Simulation summary

crystal	space group	case	functional	remark	result
β-Cu2HgI4	I-42m	-	PBEsol	-	bulk modulus 21 GPa
monoclinic Ca4SbNbS8	No. 12	-	vdW-DF-C09	doubtful: it includes the strain energy of another functional's geometry	formation energy -1.6 eV per atom
BaSnGe3O9	P-6c2	at 4 GPa	HSE06@PBE	-	calculated smallest direct gap 5.161 eV
Ba2PbSnO6	Fm-3m	-	RPBE	-	volume 16 Å³ per atom